First-principles data

DFT (PBEsol) predicts that ZrTiIr (space group Imma) has a longitudinal sound speed in the polycrystalline material of 5.249 km/s, a polycrystalline shear wave velocity of 2.727 km/s and an elastic Debye temperature θD of 352.9 K.
DFT (PBEsol) gives SnZnCu2Se3Te (space group Cm) (+2.4% biaxial strain in the (001) plane) a lowest Γ-point phonon frequency excluding acoustic modes (imaginary reported as negative) of 53.43 cm^-1.
HISS gives SrErIr4 (space group F-43m) a volume of 18.0 A^3/atom.
r²SCAN+D3(BJ) predicts that W2MoS6 (space group Cm) (+2.4% biaxial strain in the (001) plane, other dimensions held) has a lowest Γ-point phonon frequency excluding acoustic modes (imaginary reported as negative) of 110.9 cm^-1.
HSE06 hybrid DFT predicts that ordered Na0.75Li0.25HTe (space group P1) has a calculated Eg^dir of 3.341 eV.
HSE06 hybrid DFT gives InAgLaMg (space group F-43m) (remark: doubtful: it includes the strain energy of another functional's geometry) a formation energy per atom of -0.42 eV/atom.
DFT-LDA gives ordered Sc0.25In0.5Al0.25N (space group Cmmm) a volume of 10.9 A^3/atom.
MACE-MPA-0 (machine-learned potential) gives IrTlCs2Cl6 (space group Fm-3m) a longitudinal sound speed in the polycrystalline material of 2.746 km/s, a polycrystalline shear wave velocity of 1.423 km/s and an elastic Debye temperature θD of 147.1 K.
DFT (PBEsol) predicts that MoNi (space group Pmma) (+4.5% shear strain between [001] and [100]) (remark: without LO-TO splitting) has a highest phonon wavenumber at q = 0 (without LO–TO splitting) of 270 cm^-1.
DFT-LDA gives ordered MgTe0.5S0.5 (space group Cm) a formation energy per atom of -1.17 eV/atom.
v2-sregTM gives AgAu2Cu2 (space group C2/c) (-0.75% biaxial strain in the (001) plane) a N(E) within ~0.2 eV of EF of 0.267 states/eV per atom.
r2SCAN meta-GGA gives GaZn2AuBa (space group Imm2) (at 2 GPa) a volume of 21.7 A^3/atom.
DFT (PBEsol) predicts that Cu4PtAl (space group F-43m) has a bulk modulus B of 177 GPa.
DFT-LDA gives In4CaSb2 (space group R-3m) (remark: doubtful: it includes the strain energy of another functional's geometry) a formation energy per atom of -0.15 eV/atom.
DFT (PBEsol) predicts that PdSr2Ba2 (space group P4/mmm) has an elastic stiffness constant C33 of 36.75 GPa, an elastic stiffness constant C44 of 9.26 GPa, an orientationally averaged unscreened plasma frequency of 2.535 eV, an intraband plasma energy for polarisation parallel to the basal plane of 2.654 eV, a c-axis unscreened plasma energy of 2.278 eV and a product of resistivity and electron mean free path, averaged over directions of 30.44 10⁻¹⁶ Ω m².
LMBJ predicts that ordered PbSnSeTe0.5S0.5 (space group Cm) has a calculated Eg^dir of 0.663 eV.
SCAN gives ordered Sn0.5Ge0.5 (space group P-3m1) a N(E) within ~0.2 eV of EF of 0.215 states/eV per atom and a mean Fermi velocity ⟨vF⟩ of 4.597 10⁵ m/s.
rVV10 predicts that palladium(II) selenite (space group P21/m) (remark: without LO-TO splitting) has a highest phonon wavenumber at q = 0 (without LO–TO splitting) of 708 cm^-1.
r2SCAN meta-GGA gives LaTlSTe (space group R3m) a volume of 33.8 A^3/atom.
HSE06 hybrid DFT predicts that tetragonal Ru2Ge3 has a calculated Eg^dir of 0.779 eV. Experimentally, it has a band gap of 0.34 eV (tetragonal (high-temperature), high-temperature phase, from resistivity, resistivity vs temperature).
r2SCAN meta-GGA predicts that ordered Mg0.25Hg0.75S (space group C2/m) has a calculated Eg^dir of 1.254 eV.
DFT-LDA predicts that indium(III) arsenate (space group Cmcm) (remark: without LO-TO splitting) has a highest phonon wavenumber at q = 0 (without LO–TO splitting) of 901 cm^-1.
HSE06 hybrid DFT predicts that CuAu-ordered Ga0.5Al0.5As (at 4 GPa) has a calculated Eg^dir of 2.089 eV.
WC predicts that rubidium tetrafluoroaurate(III) (space group Immm) has a formation energy per atom of -1.79 eV/atom.
HSE06 hybrid DFT predicts that ordered Cd0.25Zn0.75Se0.75Te0.25 (space group R3m) has a calculated electronic band gap of 1.43 eV.
PET-OMat-S+D3(BJ) (machine-learned potential) predicts that calcium monotelluride (space group P63/mmc) (+1% uniaxial strain along [1-100]) has an energy difference ΔE with respect to the unstrained lattice of 0.513 meV per atom and a uniaxial stress (+ tensile, − compressive) of 0.517 GPa.
EAM (force field) gives Cu5Al (space group Cmmm) (remark: without LO-TO splitting) a highest phonon wavenumber at q = 0 (without LO–TO splitting) of 289 cm^-1.
DFT-LDA predicts that AgIr2Sc3 (space group P4/mmm) (remark: doubtful) has a N(E) within ~0.2 eV of EF of 0.454 states/eV per atom.
DFT (PBEsol) predicts that ordered Ba0.5Sr0.5ICl (space group R3m) has an average ε∞ of 3.487, a mean long-wavelength refractive index of 1.867 and a birefringence (ne − no) of -0.008.
HSE06 hybrid DFT predicts that Sn2Co2Ge (space group P-3m1) has a calculated electronic band gap of 0.00 eV.
DFT (PBEsol) gives Ga2B2P3Sb (space group R3m) (remark: without LO-TO splitting) a highest phonon wavenumber at q = 0 (without LO–TO splitting) of 746 cm^-1.
r²SCAN+SOC gives ZnAu2CdBa (space group F222) a N(E) within ~0.2 eV of EF of 0.413 states/eV per atom.